First-principles data

Calculations on Sr3CuAg (space group C2/m) with r²SCAN yield a Re εr at 633 nm wavelength of -7.6 and an ε″(633 nm) of 7.7. With r2SCAN+rVV10, we obtain for C15H14BrN (space group Cc) a calculated band gap of 2.65 eV. Calculations on Sc3Rh4Sb (space group R-3m) with r²SCAN yield a first-neighbor distance r(Sc–Rh) of 2.71 angstrom and a first-neighbor distance r(Rh–Sb) of 2.81 angstrom. Calculations on Ba4SiTeI2 (space group P2/m) with r2SCAN+rVV10 yield a n(Te 5p) per atom summed over filled states of 5.4, a centroid of the occupied Te 5p PDOS (EF = 0) of -3.00 eV, a n(I 5p) per atom summed over filled states of 5.7 and a centroid of the occupied I 5p PDOS (EF = 0) of -4.75 eV. With r²SCAN, we obtain for SrNiAl9 (space group P63/mmc) a mean Sr Bader volume of 19.4 Å3, a mean Ni Bader volume of 30.3 Å3 and a mean Al Bader volume of 16.5 Å3. With r2SCAN+U, we obtain for Mg30NiMnO32 (space group P4/mmm) a nickel electric field gradient (Vzz) of 0.44 ×10²¹ V/m², an electric field gradient asymmetry η at the nickel nucleus of 0.00, an absolute value of eQV_zz/h at the nickel nucleus of 1.72 MHz, a highest zero-field quadrupole resonance frequency of the Ni nuclei of 0.858 MHz, a manganese electric field gradient (Vzz) of -0.051 ×10²¹ V/m² and an electric field gradient asymmetry η at the manganese nucleus of 0.00. With r²SCAN, we obtain for Sc2HfZr3N6 (space group C2/m) a first-neighbor distance r(Hf–N) of 2.25 angstrom, a first-neighbor distance r(Sc–N) of 2.26 angstrom and a first-neighbor distance r(Zr–N) of 2.28 angstrom. With r²SCAN, we obtain for Hf5CN4 (space group I4/m) an elastic constant C16 of 35.5 GPa. With r²SCAN, we obtain for the 99Ru Mössbauer effect in NbRu2Cu (space group P4/mmm) an isomeric shift of ruthenium referred to Ru metal of -0.08 mm/s, an e²qQ for Ru of -0.37 mm/s, a ruthenium electric field gradient (Vzz) of -4.72 ×10²¹ V/m² and an electric field gradient asymmetry η at the ruthenium nucleus of 0.84. Calculations on C16H39NaO6Si3 (space group R3) with HSE yield a calculated band gap of 4.80 eV. With r²SCAN, we obtain for SrNiZn2Ga (space group P4/mmm) a strontium electric field gradient (Vzz) of 0.64 ×10²¹ V/m², an electric field gradient asymmetry η at the strontium nucleus of 0.00, an absolute value of eQV_zz/h at the strontium nucleus of 4.76 MHz, a highest zero-field quadrupole resonance frequency of the Sr nuclei of 0.793 MHz, a nickel electric field gradient (Vzz) of 0.86 ×10²¹ V/m² and an electric field gradient asymmetry η at the nickel nucleus of 0.00. With r²SCAN, we obtain for BaPd4In2Sn (space group R-3m) a 450 nm reflectance of 43 %, a 550 nm reflectance of 50 %, a 633 nm reflectance of 63 % and a 650 nm reflectance of 66 %. With r²SCAN, we obtain for Ca3Au (space group Pnma) a plasma frequency ωp of 2.87 eV, a √⟨v_F²⟩ of 3.49 ×10⁵ m/s, a resistivity–mean free path product (ρλ) of 22.5 ×10⁻¹⁶ Ω m², a lowest plasma frequency ωp of 2.70 eV, a maximum plasma frequency of 3.11 eV and a resistivity × MFP along the best axis of 19.4 ×10⁻¹⁶ Ω m². Calculations on Ni4AuIn (space group F-43m) with r²SCAN yield a Curie temperature (Tc) of 141 K, a magnetic ordering temperature in the mean-field approximation of 216 K, an asymptotic Curie temperature of 216 K and a spin wave (SW) bandwidth WSW of 483 meV. With r²SCAN, we obtain for Ti3NbV8 (space group R3m) a heat of formation of 0.06 eV per atom. With r2SCAN+rVV10, we obtain for Rb6Ta4S25 (space group C2/c) a heat of formation of -0.93 eV per atom.